Calculated properties

HSE06 ΔSCF on r²SCAN+rVV10 geometries predicts that a surface Y atom (bonded to 5 O, and to O of the adsorbate; 0.8 Å below the adsorbate-free surface's top heavy atom; one of 2 alike) beside reacted MeOH (split into CH3O (on Y) and H (on O)) on Y2O3(111) (bixbyite, clean surface) (at a coverage of 0.52/nm²) (remark: its lab check passed, but had no case like this; its calibration, in a metal, may not carry over; other products may be lower; less sure for a transition metal in a compound) has an E_B(Y 3d5/2) (adsorbate-free surface E_vac = 0, calibrated to one experimental line) of 161.17 eV.

r²SCAN ΔSCF on r²SCAN+rVV10 geometries predicts that a Y atom (in C10H10O3Y; bonded to 8 C, and to 2 O of the surface) of the adsorbed product of the step O-Y(C5H5)2* + O3 → O-Y(C5H5)(C5H5O3)* (earlier: YCp3 binds at O-H and loses Cp as CpH) on α-cristobalite SiO2(101) with 4.9 single silanols per nm² (coverage 0.61 per nm²) (remark: its lab check passed, but had no case like this; its calibration, in a metal, may not carry over; the product may have lower forms; less sure for a transition metal in a compound) has an E_B(Y 3d5/2) (adsorbate-free surface E_vac = 0, calibrated to one experimental line) of 162.49 eV.